Calculated properties

[DFT-PBEsol] Ba3WO6 (P21/c), N substituting for O (site 1 of 3), 4.17% N: calculated energy gap between occupied and unoccupied states = 0.835 eV
[DFT-r2SCAN] ordered Y3Sc0.5Al0.5N4 (No. 10), neutral Y-site vacancy (V(Y)) (site 1 of 4), 32 atoms/cell: average outward movement of the atoms coordinating the defect site = 0.119 Å, max. displacement of host atoms = 0.440 Å
[DFT-r2SCAN] CeIr2Sn2 (No. 67), La at the Ce position (La(Ce)), 1 of 6 replaced (remark: doubtful: the cells may be in different spin or electronic states, so their differences needn't come from the stated change): density of states within about 0.4 eV of the Fermi energy = 0.666 states/eV per atom, spin polarisation of the electronic states near the Fermi level = 25.75 %, total magnetic moment per cell = 4.898 Bohr magnetons, maximum atom-resolved spin moment = 0.925 Bohr magnetons
[DFT-HSE06] AuCu2 (P63/mmc), neutral Cu vacancy (6-fold site), 36-atom cell: density of states within about 0.4 eV of the Fermi energy = 0.223 states/eV per atom
[SevenNet-0 (machine-learned potential)] CaMgNi3O8 (No. 8): transverse sound velocity vt of the polycrystalline aggregate = 2.845 km/s, Debye temperature derived from elastic moduli = 430.0 K
[DFT-r2SCAN] Sr4Pd5Zn3 (P-6m2), Au substituting for Pd (site 2 of 4), 1 in 15: lattice parameter along the a axis = 4.425 Å, c = 16.91 Å, average distance from the impurity site to the 3 nearest atoms = 2.608 Å, per-atom volume change ΔV/V0 = 0.511 %
[DFT (LDA)] NiBi4 (No. 125), (101) face, 9.0 Å thin film: calculated Eg = 0.00 eV
[r²SCAN+rVV10] RhCo4Ga5 (No. 123), neutral Co-site vacancy (V(Co)) (next to 6 Co and 8 Ga), 40 atoms/cell: density of states within about 0.4 eV of the Fermi energy = 0.416 states/eV per atom, spin polarisation of the electronic states near the Fermi level = 14.76 %, maximum atom-resolved spin moment = 0.795 Bohr magnetons
[DFT-HSE06] Cu3Sn (No. 194), Pb at the Cu position (Pb(Cu)), 1 of 18 replaced: density of states within about 0.4 eV of the Fermi energy = 0.206 states/eV per atom
[GW (G₀W₀@r²SCAN)] BeTlBr3 (C2/m), (001) surface, 5.4 Å film: calculated Eg = 6.75 eV
[DFT-PBEsol] Ti11PdIr4 (Cc), far pair (remark: doubtful: the cell, or its vacuum, may be too small for this result): energy of the pair relative to the two isolated defects = 0.220 eV
[DFT-r2SCAN] ZrWMoN2 (No. 9): shortest interatomic contact = 2.069 Å